Relaxed structures from a DFT study of Sn on S's site in Zn4SeS3 (P-43m)

They can include metastable forms and reference structures, such as a clean host or a free molecule. Learned potentials proposed many of the starting structures, and made any amorphous part.

A periodic cell (S17Se6SnZn24, charge -1, net moment 1 μB), relaxed in DD-RSH-CAM:
48
Lattice="-5.4591 -5.4591 5.4591 -5.4591 5.4591 5.4591 -5.4591 0 -10.9182" pbc="T T T"
Zn -6.845 -1.354 -9.496
Zn -9.527 -1.419 -6.812
Zn -7.007 1.402 -6.701
S -8.047 -2.718 -5.565
Se -5.461 -0.036 -5.426
S -8.326 2.74 -5.357
Zn -9.335 -4.036 -4.182
Zn -6.849 -1.419 -4.027
Zn -9.577 1.339 -3.996
Sn -10.946 -2.728 -2.736
S -5.456 -2.736 -2.689
S -8.142 0.016 -2.702
S -2.718 -0.04 -2.73
S -10.916 2.746 -2.732
Zn -12.258 1.339 -1.47
Zn -6.866 -4.08 -1.394
Zn -4.063 -1.393 -1.38
Zn -6.834 1.435 -1.413
Zn -9.522 4.096 -1.428
Zn -9.326 -1.456 -1.265
Se -16.348 -0.01 -0.012
Se -10.868 0 -0.004
Se -5.465 0.011 0.005
S -8.185 2.753 -0.024
S -8.052 -2.772 0.142
Zn -12.301 -1.422 1.339
Zn -9.506 -4.097 1.392
Zn -9.534 1.446 1.384
Zn -4.028 1.39 1.395
Zn -6.846 4.067 1.367
Zn -6.802 -1.359 1.484
S -10.915 -2.74 2.669
S -13.584 -0.034 2.707
S -8.185 0.064 2.721
S -5.444 2.74 2.679
S -5.456 -2.737 2.779
S -2.775 -0.031 2.754
Zn -9.565 -1.362 3.959
Zn -6.841 1.465 4.047
Zn -6.854 -4.095 4.07
S -8.314 -2.765 5.303
Se -10.891 0.006 5.449
Se -5.496 0.029 5.423
S -8.179 2.761 5.473
Zn -7.023 -1.424 6.682
Zn -9.532 1.444 6.864
S -8.224 0.023 8.145
Zn -9.514 -1.404 9.487

A periodic cell (S17Se6SnZn24, charge -2), relaxed in DD-RSH-CAM:
48
Lattice="-5.4591 -5.4591 5.4591 -5.4591 5.4591 5.4591 -5.4591 0 -10.9182" pbc="T T T"
Zn -6.846 -1.377 -9.518
Zn -9.56 -1.46 -6.779
Zn -6.913 1.281 -6.808
S -8.128 -2.77 -5.506
Se -5.475 -0.119 -5.368
S -8.245 2.69 -5.424
Zn -9.458 -4.175 -4.118
Zn -6.932 -1.457 -3.992
Zn -9.545 1.38 -4.028
Sn -10.917 -2.752 -2.735
S -2.728 -0.026 -2.734
S -8.122 0.087 -2.698
S -10.916 2.74 -2.736
S -5.492 -2.724 -2.644
Zn -6.939 -4.075 -1.397
Zn -4.076 -1.375 -1.381
Zn -12.287 1.381 -1.442
Zn -6.807 1.466 -1.407
Zn -9.528 4.08 -1.411
Zn -9.456 -1.338 -1.339
Se -5.463 0.025 0.015
S -8.175 2.749 0.004
S -8.122 -2.719 0.093
Se -10.894 0.083 0.057
Zn -12.274 -1.46 1.311
Zn -9.511 -4.096 1.353
Zn -3.977 1.383 1.388
Zn -9.547 1.487 1.434
Zn -6.839 4.084 1.375
Zn -6.842 -1.365 1.456
S -5.424 2.733 2.636
S -10.869 -2.732 2.677
S -13.56 -0.119 2.713
S -2.815 -0.12 2.737
S -8.189 0.072 2.725
S -5.506 -2.731 2.773
Zn -9.535 -1.366 3.997
Zn -6.83 1.485 4.016
Zn -6.865 -4.095 4.097
S -8.254 -2.719 5.358
Se -10.914 0.025 5.435
Se -5.48 0.084 5.392
S -8.199 2.748 5.446
Se -5.438 5.344 5.36
Zn -6.92 -1.338 6.79
Zn -9.569 1.466 6.858
S -8.25 0.088 8.147
Zn -9.443 -1.456 9.443

A periodic cell (S17Se6SnZn24, charge -1, net moment 1 μB), relaxed in DD-RSH-CAM:
48
Lattice="-5.4591 -5.4591 5.4591 -5.4591 5.4591 5.4591 -5.4591 0 -10.9182" pbc="T T T"
Zn -6.848 -1.375 -9.506
Zn -9.533 -1.437 -6.8
Zn -7.053 1.41 -6.786
S -8.052 -2.73 -5.563
Se -5.483 0.005 -5.479
S -8.307 2.736 -5.379
Zn -9.376 -4.099 -4.228
Zn -6.86 -1.396 -4.05
Zn -9.558 1.343 -4.002
Sn -10.841 -2.733 -2.735
S -5.47 -2.704 -2.69
S -8.134 0.032 -2.698
S -2.733 -0.04 -2.743
S -10.907 2.744 -2.742
Zn -12.247 1.349 -1.466
Zn -6.889 -4.064 -1.412
Zn -4.061 -1.392 -1.377
Zn -6.833 1.449 -1.413
Zn -9.519 4.099 -1.431
Zn -9.367 -1.389 -1.228
Se -5.481 0.002 -0.004
Se -10.873 0.052 0.048
S -8.187 2.762 -0.018
S -8.063 -2.756 0.133
Zn -12.285 -1.429 1.34
Zn -9.509 -4.094 1.371
Zn -4.047 1.371 1.378
Zn -9.522 1.478 1.421
Zn -6.84 4.061 1.379
Zn -6.811 -1.365 1.484
S -10.899 -2.742 2.674
S -2.798 -0.053 2.733
S -13.584 -0.049 2.693
S -8.181 0.061 2.734
S -5.452 2.705 2.683
S -5.462 -2.74 2.779
Zn -9.561 -1.361 3.974
Zn -4.057 4.027 4.01
Zn -6.864 -4.101 4.058
Zn -6.828 1.426 4.08
S -8.307 -2.773 5.32
Se -10.91 0.01 5.442
Se -5.454 5.4 5.399
Se -5.5 -0.025 5.482
S -8.185 2.742 5.47
Zn -7.067 -1.456 6.76
Zn -9.546 1.436 6.86
S -8.235 0.03 8.162

A periodic cell (S17Se6SnZn24, charge +2, net moment 2 μB), relaxed in DD-RSH-CAM:
48
Lattice="-5.4591 -5.4591 5.4591 -5.4591 5.4591 5.4591 -5.4591 0 -10.9182" pbc="T T T"
Zn -7.198 1.162 -6.558
S -8.096 -2.664 -5.503
Se -5.413 0.021 -5.463
S -8.312 2.786 -5.394
Se -10.989 -5.315 -5.305
Zn -9.085 -4.291 -4.294
Zn -6.759 -1.407 -4.045
Zn -9.604 1.413 -4.005
S -8.099 0.067 -2.809
Sn -11.061 -2.672 -2.691
S -2.728 -0.016 -2.71
S -10.933 2.781 -2.722
Zn -12.296 1.42 -1.472
Zn -4.064 -1.401 -1.392
Zn -6.805 1.457 -1.385
Zn -9.511 4.048 -1.399
Zn -9.001 -1.135 -1.127
Se -10.951 -0.14 -0.151
Se -5.473 -0.004 -0.002
S -8.207 2.716 -0.013
S -8.08 -2.791 0.072
Zn -9.53 1.358 1.345
Zn -9.492 -4.071 1.441
Zn -12.285 -1.479 1.404
Zn -1.456 -1.396 1.441
Zn -4.148 1.428 1.426
Zn -6.892 4.064 1.392
Zn -6.813 -1.366 1.469
S -10.884 -2.735 2.713
S -8.208 0.017 2.717
S -2.827 -0.016 2.734
S -10.877 2.692 2.707
S -5.491 -2.745 2.771
S -13.547 -0.051 2.775
S -5.503 2.774 2.762
Zn -9.558 -1.358 4.024
Zn -6.912 -4.04 4.056
Zn -4.129 -1.433 4.075
Zn -12.229 1.392 4.069
Zn -6.904 1.437 4.052
Zn -4.184 4.119 4.115
S -8.292 -2.751 5.427
Se -10.913 -0.015 5.488
Se -5.48 0.024 5.455
S -8.202 2.749 5.479
Zn -7.232 -1.117 6.607
Zn -9.579 1.459 6.846
S -8.307 0.063 8.256

A periodic cell (S17Se6SnZn24, charge +1, net moment 3 μB), relaxed in DD-RSH-CAM with forces of up to 0.11 eV/Å left:
48
Lattice="-5.4591 -5.4591 5.4591 -5.4591 5.4591 5.4591 -5.4591 0 -10.9182" pbc="T T T"
Zn -7.108 1.162 -6.643
S -8.129 -2.706 -5.495
Se -5.417 -0.026 -5.449
S -8.244 2.751 -5.433
Zn -9.265 -4.297 -4.285
Zn -6.813 -1.42 -4.039
Zn -9.549 1.407 -4.026
S -8.121 0.05 -2.765
Sn -10.917 -2.726 -2.734
S -2.728 -0.019 -2.734
S -10.917 2.749 -2.733
Zn -6.819 -4.066 -1.4
Zn -4.053 -1.392 -1.391
Zn -12.286 1.407 -1.441
Zn -6.812 1.434 -1.389
Zn -9.501 4.04 -1.41
Zn -9.249 -1.172 -1.179
S -8.122 -2.755 0.04
Se -10.935 0.029 0.015
Se -5.465 -0.01 -0.008
S -8.182 2.724 -0.008
Zn -9.492 -4.068 1.407
Zn -12.273 -1.45 1.387
Zn -6.833 -1.373 1.433
Zn -9.505 1.422 1.408
Zn -4.096 1.393 1.392
Zn -6.862 4.066 1.382
S -10.888 -2.744 2.708
S -5.488 -2.743 2.742
S -13.577 -0.054 2.743
S -2.796 -0.055 2.707
S -8.188 0.014 2.727
S -10.898 2.726 2.745
S -5.474 2.726 2.705
Zn -6.882 -4.069 4.044
Zn -9.544 -1.375 4.018
Zn -6.87 1.425 4.042
Zn -4.101 4.04 4.031
Zn -4.102 -1.45 4.063
S -8.253 -2.755 5.409
Se -5.44 0.029 5.434
Se -5.498 5.434 5.44
Se -10.91 -0.008 5.459
S -8.195 2.725 5.458
Zn -7.127 -1.172 6.629
Zn -9.563 1.436 6.84
Zn -6.873 4.04 6.86
S -8.254 0.05 8.214

A periodic cell (S17Se6SnZn24, charge +2), relaxed in r2SCAN:
48
Lattice="-5.4591 -5.4591 5.4591 -5.4591 5.4591 5.4591 -5.4591 0 -10.9182" pbc="T T T"
Zn -6.935 -1.372 -9.432
Zn -7.408 1.367 -6.769
Se -5.413 0.252 -5.732
S -8.039 -2.672 -5.516
S -8.407 2.786 -5.34
Se -10.978 -5.263 -5.203
Se -11.031 -0.161 -5.234
Zn -6.694 -1.29 -4.204
Zn -9.107 -4.07 -4.09
Zn -9.641 1.375 -3.964
S -8 0.108 -2.865
S -2.734 -0.001 -2.725
S -10.947 2.772 -2.692
Sn -10.937 -2.727 -2.542
Zn -9.457 4.098 -1.479
Zn -4.052 -1.414 -1.416
Zn -8.901 -1.316 -1.384
Zn -12.273 1.367 -1.441
Zn -6.762 1.485 -1.419
Se -10.832 -0.236 -0.269
S -8.182 2.745 -0.06
S -7.973 -2.781 0.037
Se -5.484 -0.015 -0.027
Zn -12.237 -1.487 1.31
Zn -9.456 1.353 1.298
Zn -9.439 -4.049 1.358
Zn -4.234 1.401 1.449
Zn -6.88 4.052 1.41
Zn -6.799 -1.36 1.482
S -10.846 2.74 2.587
S -10.843 -2.735 2.654
S -13.447 -0.059 2.698
S -8.194 0.015 2.732
S -5.529 -2.746 2.818
S -2.961 -0.076 2.765
S -5.554 2.739 2.846
Zn -9.557 -1.37 4.015
Zn -12.147 1.392 4.009
Zn -6.932 -4.063 4.121
Zn -4.179 -1.481 4.179
Zn -6.916 1.36 4.171
Zn -4.267 4.155 4.199
S -8.362 -2.781 5.461
Se -10.894 -0.017 5.486
S -8.217 2.751 5.514
Zn -7.389 -1.294 6.839
Zn -9.61 1.477 6.884
S -8.383 0.082 8.324

A periodic cell (S17Se6SnZn24, charge +1, atomic moments summing to 0.6 μB), relaxed in r2SCAN:
48
Lattice="-5.4591 -5.4591 5.4591 -5.4591 5.4591 5.4591 -5.4591 0 -10.9182" pbc="T T T"
Zn -6.907 -1.371 -9.456
Zn -7.191 1.317 -6.72
S -8.039 -2.694 -5.528
Se -5.434 0.063 -5.533
S -8.346 2.753 -5.372
Se -10.937 -5.279 -5.245
Zn -9.106 -4.056 -4.072
Zn -6.727 -1.383 -4.098
Zn -9.607 1.356 -4.013
S -8.067 0.049 -2.81
Sn -11.028 -2.746 -2.741
S -2.722 -0.019 -2.712
S -10.92 2.756 -2.726
Zn -12.267 1.368 -1.472
Zn -9.076 -1.393 -1.377
Zn -4.058 -1.416 -1.405
Zn -6.802 1.443 -1.406
Zn -9.494 4.071 -1.423
Se -10.864 -0.174 -0.186
Se -5.473 -0.013 -0.01
S -8.182 2.725 -0.029
S -8.047 -2.795 0.06
Zn -12.265 -1.484 1.339
Zn -9.496 1.336 1.309
Zn -9.483 -4.085 1.397
Zn -4.151 1.415 1.432
Zn -6.872 4.046 1.409
Zn -6.816 -1.376 1.455
S -10.878 -2.747 2.684
S -13.493 -0.078 2.736
S -8.195 0.011 2.716
S -10.866 2.681 2.676
S -5.504 -2.745 2.785
S -2.882 -0.05 2.76
S -5.495 2.764 2.802
Zn -9.56 -1.372 4.003
Zn -6.906 -4.058 4.097
Zn -4.132 -1.456 4.127
Zn -12.217 1.371 4.056
Zn -6.898 1.411 4.088
Zn -4.161 4.143 4.156
S -8.332 -2.756 5.407
Se -10.898 -0.026 5.485
Se -5.542 -0.044 5.508
S -8.197 2.755 5.492
Zn -7.218 -1.297 6.763
Zn -9.582 1.463 6.859
S -8.325 0.073 8.246

A periodic cell (S17Se6SnZn24, charge -1, atomic moments summing to 0.6 μB), relaxed in r2SCAN:
48
Lattice="-5.4591 -5.4591 5.4591 -5.4591 5.4591 5.4591 -5.4591 0 -10.9182" pbc="T T T"
Zn -6.857 -1.399 -9.518
Zn -6.995 1.228 -6.877
Zn -9.588 -1.477 -6.782
S -8.215 2.709 -5.461
Se -10.898 5.43 -5.462
S -8.16 -2.749 -5.443
Se -5.456 -0.052 -5.431
Zn -9.535 1.415 -4.059
Zn -9.359 -4.202 -4.006
Zn -6.857 -1.423 -4.031
S -8.073 0.126 -2.761
Sn -10.941 -2.735 -2.724
S -5.464 -2.739 -2.696
S -2.721 -0.012 -2.729
S -10.916 2.731 -2.725
Zn -6.875 -4.071 -1.395
Zn -14.96 -1.407 -1.413
Zn -4.068 -1.381 -1.401
Zn -9.345 -1.275 -1.445
Zn -12.303 1.417 -1.394
Zn -6.795 1.474 -1.395
Zn -9.512 4.05 -1.396
S -8.139 -2.711 0.022
Se -10.881 0.028 -0.009
Se -5.465 0.015 0.002
S -8.172 2.734 0.015
Zn -12.247 -1.472 1.323
Zn -9.492 -4.074 1.365
Zn -6.866 -1.368 1.424
Zn -9.534 1.423 1.411
Zn -4.036 1.392 1.403
Zn -6.842 4.084 1.386
S -10.847 -2.727 2.704
S -13.516 -0.142 2.746
S -2.856 -0.145 2.723
S -8.184 0.047 2.728
S -5.438 2.753 2.693
S -5.53 -2.725 2.755
Zn -9.502 -1.374 4.033
Zn -6.829 1.443 4.025
Zn -6.877 -4.073 4.104
S -8.231 -2.708 5.437
Se -5.49 0.047 5.446
S -8.195 2.742 5.43
Se -10.897 0.021 5.456
Zn -7 -1.245 6.893
Zn -9.569 1.49 6.851
S -8.297 0.14 8.217
